WSe2 (#62)
functional: r2SCAN
net moment: 0.00 μB/atom

Zn2Sb2S5 (Pc)
functional: r2SCAN+rVV10
net moment: 0.00 μB/atom